DFT results

Compound  Symmetry  System  Theory  Remark  Result
In-Zn-O in the amorphous phase (In:Zn at. ratio 1:5)  -  60 Zn atoms, defect-free, quenched sample 5  LAK on r²SCAN geometries  such values missed their lab check; a learned potential made the glass  ⁶⁷Zn C_Q magnitude averaged over all sites 19.3 MHz; mean absolute ⁶⁷Zn quadrupolar coupling constant C_Q over the 52 sites coordinated by 4 O atoms 20.1 MHz; mean absolute ⁶⁷Zn quadrupolar coupling constant C_Q over the 8 sites coordinated by 5 O atoms 13.7 MHz
CHCN on Al/Ru-terminated RuAl(110)  -  -  RPBE//rev-vdW-DF2  the same calculation in rev-vdW-DF2 missed its lab check  formation energy w.r.t. CH4(g) + NH3(g) + H2(g) 4.20 eV
Mg_Ga defect near the interface between amorphous Al2O3 and the amorphous InGa3Zn2O8 beneath it  -  0.3 Å into the amorphous InGa3Zn2O8 from interface 1, at a site bonded to 4 O  HSE06 hybrid DFT  one site in one model; this method missed its lab check; includes rebonding  Franck–Condon (vertical) transition level from charge 0 to -1, above Ev of a-InGa3Zn2O8 2.86 eV; lattice relaxation energy following the vertical 0 → -1 transition 1.72 eV; offset ΔQ of the potential energy minima in the configuration coordinate diagram, 0/-1 5.2 amu^½ Å
wurtzite GaN  -  Li substituting for Ga neighboring In substituting for Ga, charge -2, atom: N with 2 Ga at 1.87 Å, 1 Li at 2.00 Å and 1 In at 2.06 Å, 2.0 Å from the defect  HSE06 ΔSCF on r²SCAN geometries  such values missed their lab check  N 1s binding energy shift with respect to the pristine bulk -1.95 eV
gaseous Pt(MeCp)(CH3)I2  -  -  ωB97X-D3(BJ)  -  total dipole moment 6.83 D
phosphorus interstitial in amorphous Ti35Al15N50  -  relaxed from the largest voids, mean over sites  RPBE on r²SCAN geometries  not checked against measurements; a learned potential made the glass  solution energy relative to bulk P 0.13 eV
alpha-Al2O3  #167  Bi substituting for Al, charge +2, no free-carrier scattering, 1e20 defects/cm³, averaged over directions  PBEsol (partly with r²SCAN force constants) + T-matrix and Boltzmann transport  the same calculation in r2SCAN missed its lab check on dopants that give free carriers; may not be converged in the phonon mesh  LTC at 300 K with the defect modelled solely by its mass difference ΔM 25.5 W m⁻¹ K⁻¹
N on O's site with added F near the interface of amorphous SiO2 on amorphous InGaZnO4  -  3.0 Å into the amorphous InGaZnO4 from interface 1  HISS  one site in one model; a metastable level in HSE06; includes a wider rearrangement of the stack; an unsure charge correction; its depth differs with its charge; the same calculation in HSE06 missed its lab check  (+6/+5) charge transition level above the VBM of amorphous InGaZnO4 2.39 eV; (+3/+2) charge transition level above the VBM of amorphous InGaZnO4 2.31 eV
clean amorphous InGaZnO4 surface  -  C atom (in a molecule with no bond to the surface; bonded to 2 F and 2 C; one of 4 alike) of intact adsorbed octafluorocyclobutane, coverage 0.86 per nm²  PBEsol ΔSCF on r²SCAN+rVV10 geometries  not checked against measurements; one small patch, and a learned potential made the glass  core-level C 1s binding-energy shift (relative to C bonded to 2 F and 2 C in gaseous C4F8) -0.82 eV
A-type La2O3  -  Fe substituting for La, net spin 5 μB at charge 0 and 4 μB at charge -1  HSE06 hybrid DFT  -  (0/-) defect level above the top of the valence band 3.10 eV; (0/-) defect level below the bottom of the conduction band 2.14 eV
monoclinic ZrO2  -  Y substituting for Zr neighboring Ga substituting for Zr, charge -2  r2SCAN meta-GGA  -  QTAIM charge of a single O atom 0.8 Å away from the defect centre -1.33 e; QTAIM charge of a single O atom 2.2 Å away from the defect centre -1.30 e; QTAIM charge of a single O atom 2.4 Å away from the defect centre -1.30 e; QTAIM charge of a single O atom 2.5 Å away from the defect centre -1.38 e; QTAIM charge of a single Zr atom 2.8 Å away from the defect centre 2.65 e; QTAIM charge of a single O atom 3.0 Å away from the defect centre -1.37 e
amorphous In-Ga-Zn oxide (In:Ga:Zn = 3:1:1)  -  O atom (bonded to 4 In; 3.57 Å from the defect) at an O vacancy with one H 2.2 Å away (charge -1; as H on metal; the missing O was bonded to 4 In; the metals nearest to the vacant site are In at 1.8 Å, In at 2.0 Å, In at 2.4 Å, In at 2.6 Å and In at 3.7 Å)  r2SCAN meta-GGA  such values missed their lab check; a learned potential made the glass; it may ionize in a larger cell; metals trap two of the electrons, and in HSE06 such forms are almost never as stable as charge +1  ¹⁷O quadrupole coupling constant (C_Q) -1.94 MHz; EFG tensor asymmetry 0.43
reaction SiH3N(CH3)2* → SiH2N(CH3)2* + H* on Si-terminated C54-TiSi2(111) precovered with 3.9 (Cp) per nm²  -  1.82 nm² cell  harmonic transition-state theory on r²SCAN+rVV10//rev-vdW-DF2  the same calculation in rev-vdW-DF2 missed its lab check on clean surfaces' barriers; the layer has a lower arrangement that the search missed; getting through the layer probably has a higher barrier; may be too fast, as any rise to the separated fragments isn't counted  decadic logarithm of the reactive sticking coefficient at 300 °C in the absence of blocking by the layer -7.1
Ni adatom on freestanding 1L b-Sb (buckled antimonene)  -  -  HSE06 hybrid DFT  depends on the cell's size; such values missed their lab check  (+/0) defect level above the top of the valence band -0.03 eV; (+/0) defect level below the bottom of the conduction band 1.84 eV; (+1/0) charge transition level relative to the vacuum level -5.28 eV
Si–O bond cleavage in Si(OSiH3)(OH)F-OSiH3 (SiO2 cluster model) by HF with H3PO4 in aqueous solution  -  3 further explicit waters, etchant at 1 mol/L, its parts already together, associative path  LC-ωPBE-D3(BJ)/SMD//B3LYP-D4  this method missed its lab check; a structure keeps a stray imaginary mode  free energy of intermediate 1 (adduct) at 25 °C with respect to the separated reactants 26.4 kJ mol⁻¹
cubic Dy2O3  -  Pt substituting for Dy, on the 24d site with 6 O neighbours at a mean 2.28 Å  DD-RSH-CAM  a charge may not be stable  FWHM at 300 K of the luminescence from hole capture by a centre of charge 0 0.84 eV
Ru(0001) with 1 ML of H in fcc sites  -  Si atom (bonded to H and N, and to 3 Ru of the surface) of intact adsorbed SiH3(NMe2), coverage 0.99 per nm²  PBEsol ΔSCF on r²SCAN+rVV10 geometries  not checked against measurements  core-level Si 2p3/2 binding-energy shift (relative to Si bonded to 3 H and N in gaseous SiH3(NMe2), after adding the adsorbate-free surface's work function) -1.19 eV
adsorbate-free Mo(110)  -  one impact of a neutral 50 eV Ar atom, incident at 75° from the normal, on a line that passes 1.79 Å from Mo at the top and 1.24 Å from Mo at the top, slab at 0 K, at the moment of the greatest force on the projectile  PBEsol on r²SCAN geometries  not checked against measurements; one trajectory, not a mean  P.E. w.r.t. the resting slab and a non-interacting projectile 2.55 eV
interstitial H in amorphous In2O3 (in cells of 150 atoms)  -  mean over samples  DD-PBE0  a learned potential made the glass; not checked against measurements; some of its traps are shallow in r2SCAN, and may ionise in a larger cell  (+1/-1) charge transition level below the conduction band minimum, between the most stable site of each charge state -0.93 eV
Ta2N  #164  freestanding 0.49 nm (0001) film, 3 atomic layers, both faces Ta-terminated and cut 1.26 Å above the next N layer, 300 K, current along [11-20]  PBEsol + non-self-consistent spin-orbit coupling on rescaled r²SCAN geometries  not checked against measurements  conductance per unit width in the ballistic limit (Fermi energy shifted by -0.2 eV) 5.25 G₀/nm; conductance per unit width in the ballistic limit (Fermi energy shifted by -0.1 eV) 5.15 G₀/nm; conductance per unit width in the ballistic limit (Fermi energy shifted by +0.1 eV) 5.77 G₀/nm; conductance per unit width in the ballistic limit (Fermi energy shifted by +0.2 eV) 6.07 G₀/nm
cubic Y2O3  -  Ca substituting for Y, on the Y site with 6 O neighbours at a mean 2.28 Å, net spin 1 μB at charge 0 and 0 μB at charge -1  HISS + one-dimensional multiphonon theory with HSE06 coupling  the same atoms are lower as another defect; the host also self-traps holes; from an extrapolated curve; near or past the s-wave limit, so it only shows fast capture; such values missed their lab check badly, and real capture can be far faster  σp (direct multiphonon, 300 K, q = -1) 2e-13 cm²
TiN/o-Hf0.5Zr0.5O2/TiN stack in short circuit ((001)-oriented Pca2_1 film, Ti-terminated (111) electrodes)  -  8 cation planes thick, ordered alloy, rock-salt TiN strained to fit the film, abrupt single-domain model, polarization counted from cubic fluorite, with Zr in place of all the outermost cations at its top interface, polarized toward the top interface, planes counted from the interface that the polarization points away from  r²SCAN+rVV10  not checked against measurements  average Bader charge of the cations in cation plane 7 2.63 e; average Bader charge of the cations in cation plane 8 1.88 e
reaction Zr(Cp)* → Zr(cyclo[CCHCHCHCH])* + H* on Al-terminated D023-ZrAl3(110)  -  -  rev-vdW-DF2  this method puts whole depositions too far uphill  ΔE_rxn (species adsorbed separately) 0.56 eV
In-Ga-O in the amorphous phase (In:Ga at. ratio 1:2)  -  Ga atom (bonded to 4 O at 1.79 to 1.91 Å), defect-free, quenched sample 8  LAK on r²SCAN geometries  such values missed their lab check; a learned potential made the glass; the sign means little, as η is near 1  ⁷¹Ga quadrupole coupling C_Q (eQV_zz/h) 11.8 MHz